Simulation summary

aqueous cleavage of the Al-F bond of [AlF(H2O)4-F]⁺ by F⁻, 3 additional explicit H₂O, etchant at 1 mol L⁻¹, path starting with binding of the new group at the metal center by LC-ωPBE-D3(BJ)/SMD//B3LYP-D4 (remark: this method missed its lab check; ωB97M-V's barriers on metals are below measured ones) → maximum Gibbs energy rise from the reactants or any minimum to a later transition state at 25 °C 60.9 kJ/mol, log10 of the pseudo-first-order Eyring rate constant per bond in s⁻¹ at 25 °C and 1 mol/L etchant 2.1
Ge–Ge oxidation in GeH(GeH3)2–GeH3 (Ge cluster model) by HO2⁻(aq), 3 extra explicit waters, c(etchant) = 1 mol/L, oxidation in one step by ωB97M-V/SMD//B3LYP-D4 (remark: this method missed its lab check; ωB97M-V's barriers for Ge and SiGe are far above those from measured etch rates) → maximum Gibbs energy rise from the reactants or any minimum to a later transition state at 25 °C 118.8 kJ/mol, log10 of the pseudo-first-order Eyring rate constant per bond in s⁻¹ at 25 °C and 1 mol/L etchant -8.0, per-bond log_10(k_TST/L mol⁻¹ s⁻¹) at 25 °C in the dilute limit -8.0